- C8H7BrO2 (P-1), +2% biaxial strain in the (001) plane, other dimensions held: r2SCAN+D3(BJ) (remark: doubtful) electron band mass 6.76 mₑ
- InBO3 (R-3c), on the lattice of FeBO3: DFT (PBEsol) electron band mass 0.54 mₑ
- alpha-PbO (P4/nmm), +2.25% shear strain between [100] and [001]: optB86b-vdW electron band mass 0.31 mₑ
- Au2TeBr6 (R-3, rhombohedral): TM electron band mass 0.44 mₑ
- Au2ZnSiSe4 (Pmn21), -2% uniaxial strain along [001]: r2SCAN meta-GGA (remark: doubtful) electron band mass 0.41 mₑ
- Al4BaO7 (C2/c, monoclinic), +1.2% strain applied along the [001] axis: r2SCAN meta-GGA electron band mass 0.43 mₑ
- InTe (C2/m, monoclinic): rev-vdW-DF2 electron band mass 0.10 mₑ [lab value: InTe (tetragonal, I4/mcm): electron mass = 0.09 m_e]
- GaCl3 (P2_1/c, monoclinic), under 8 GPa: DFT-LDA electron band mass 0.62 mₑ
- Sn3P4 (P-43m), -0.8% biaxial strain in the (111) plane: r2SCAN meta-GGA electron band mass 0.33 mₑ
- SiIBr2 (C2/m, monoclinic), lattice parameters set to GeIBr2 values: HSE06+D3 electron band mass 0.93 mₑ
- ordered Cs0.5Rb0.5AuS0.5Se0.5 (Amm2, orthorhombic): r2SCAN meta-GGA electron band mass 0.31 mₑ
- InF (Fm-3m, cubic): r2SCAN meta-GGA electron band mass 0.19 mₑ
- MgRb2F2I2 (I4/mmm, tetragonal): DFT (PBEsol) electron band mass 0.36 mₑ
- InSH (Pm, monoclinic), -2% strain applied along the [001] axis: DFT-LDA electron band mass 0.29 mₑ
- sanmartinite (WZnO4), under biaxial strain of -2% in the (010) plane: r2SCAN meta-GGA electron band mass 1.21 mₑ
- Zn4Mg2Se5Te (Cm, monoclinic): r2SCAN meta-GGA electron band mass 0.15 mₑ